DFT results

[PBEsol] Cs2NaSbO4 [I-4]: c33 = 28.96 GPa, c44 = 3.95 GPa, VRH Poisson's ratio = 0.398, aggregate compressional wave velocity VP = 2.974 km/s, shear sound speed (polycrystalline) = 1.222 km/s, Debye temperature from elastic constants = 148.3 K
[r2SCAN] Ag5Au3 [#123]: electronic density of states near the Fermi level (within about 0.2 eV) = 0.244 states/eV per atom
[r2SCAN+D3(BJ)] ZrSn2S4Se2 [Cm], +1.6% uniaxial strain along [010]: reciprocal of the direction-averaged inverse hole effective mass = 1.055 m_e, total energy per atom referenced to zero strain = 2.173 meV atom⁻¹, applied uniaxial stress (σ > 0 for tension) = 1.794 GPa
[MACE-MPA-0 (machine-learned potential)] Ti5Te8 [#12]: cell volume per atom = 26 Å³ per atom
[r2SCAN] MnAl [#221], tetrahedral magnetic structure: magnetization M = 0.0 μ_B/atom
[PBEsol] In2AlPAs2 [#44]: cell volume per atom = 25 Å³ per atom
[PBEsol] ordered Ge0.125Si0.875 [#166], biaxially strained by +2.4% in the (0001) plane, cell otherwise fixed: electronic density of states near the Fermi level (within about 0.2 eV) = 0.463 states/eV per atom, total energy per atom referenced to zero strain = 13.02 meV atom⁻¹, direction-averaged in-plane stress σip (positive for tension) = 3.790 GPa
[PET-OMat-S (machine-learned potential)] Au3Mg4 [I4/mmm]: Hill shear modulus = 22.06 GPa, isotropic Young's modulus in the Voigt–Reuss–Hill (VRH) scheme = 59.27 GPa, c11 = 73.50 GPa, c12 = 62.49 GPa, c13 = 48.26 GPa, c33 = 105.2 GPa